Calculated properties

[DFT (r2SCAN)] AlY2Te (Cmcm, #63), neutral Al vacancy, Al-rich conditions: ΔE_f = 2.46 eV
[DFT (r2SCAN)] Sc6SiSe5 (C2/m), neutral Se vacancy, Se-rich: ΔE_f = 4.35 eV
[DFT (r2SCAN)] IrY2O6 (P2_12_12_1, #19), neutral O vacancy, O-rich conditions: ΔE_f = 2.40 eV
[DFT (r2SCAN)] ZnAgSr2 (Amm2, #38), neutral Sr vacancy, Sr-rich conditions: ΔE_f = 1.61 eV
[r2SCAN+U] pyrophanite (TiMnO3), neutral Ti vacancy, Ti-rich conditions: ΔE_f = 9.73 eV
[DFT (r2SCAN)] TaMg2N3 (Cmc2_1, #36), neutral N vacancy, N-rich conditions: ΔE_f = 4.53 eV
[DFT (r2SCAN)] PdCaO2 (C2/m, #12), neutral O vacancy, O-rich conditions: ΔE_f = 3.56 eV
[DFT (r2SCAN)] Pb2B2O5 (P1, #1), neutral O vacancy, O-rich conditions: ΔE_f = 3.94 eV